{"compound": "ZrTa2AlC4", "space_group": "P1, #1", "method": "DFT (PBEsol)", "density of states within about 0.4 eV of the Fermi level [states/eV per atom]": 0.194}
{"compound": "tetragonal BaMoO4", "system": "Pb incorporated on the Mo sublattice, 1-in-4 replacement", "method": "HSE06 hybrid DFT", "substitution energy [eV]": 10.07}